PBEsol run on Ag₂ZnSnS₄ (I-42m) finished: highest phonon frequency at q = 0 for the cell used in the calculation = 335.1 1/cm
PBEsol run on Zr2TaC2 (C2/c), on the lattice of Ti2TaC2 finished: dimensionless electron–phonon coupling λel-ph = 0.375, electronic MFP λe (T = 300 K) = 7.192 nm
AM05 run on CdZnIn₄O₈ (R3m), (0001) in-plane biaxial strain of -0.8% finished: calculated direct band gap = 0.525 eV
LDA run on CrNi₂Pd (P4/mmm) finished: net magnetic moment μ = 0.56 μ_B/atom
SevenNet-0 (machine-learned potential) run on Nb4ZnC2S (P-6m2) finished: volume = 14.6 A^3/atom
WC run on Ag₅AuCu₂ (I4/mmm) (remark: doubtful: it includes the strain energy of another functional's geometry) finished: E_form = 0.05 eV/atom
PBEsol run on Be₂CdZnSe₂S₂ (C2) finished: hole effective mass (harmonic mean over directions) = 0.369 mₑ, Voigt–Reuss–Hill shear modulus = 34.79 GPa, Young's modulus (Voigt–Reuss–Hill average) = 90.23 GPa, polycrystalline Poisson's ratio ν (Hill average) = 0.297, polycrystalline P-wave velocity = 5.157 km s⁻¹
PBEsol+D3 run on SbNO (P3₂) finished: volume = 15.8 A^3/atom
PBEsol run on Zr₃TiO₈ (P-43m), (001) in-plane biaxial strain of -1.6% (remark: without LO-TO splitting) finished: top zone-centre optical mode = 739 1/cm
AFQMC run on CdInPSe (R3m) finished: atomization energy per atom = 2.994 eV/atom
HSE06+D3(BJ) run on TiSnS3Se (Pm) finished: volume = 20.9 A^3/atom
HSE06 run on Mg₅SSe₄ (Immm), uniaxial strain ε = +3.6% along [010] finished: calculated direct band gap = 2.858 eV
PBEsol run on InGa₃P₃As (Amm2), uniaxial strain ε = -0.5% along [001] (remark: without LO-TO splitting) finished: top zone-centre optical mode = 357 1/cm
r2SCANh run on AgNCO (P21/m), -1.5% uniaxial strain along [100] finished: calculated energy gap = 4.16 eV
r2SCAN run on Zn₅S₂Se₂Te (R3m), (10-10) in-plane biaxial strain of +3% (remark: without LO-TO splitting) finished: top zone-centre optical mode = 311 1/cm
HISS+SOC run on La₂Si₃ (Imm2) finished: calculated energy gap = 0.00 eV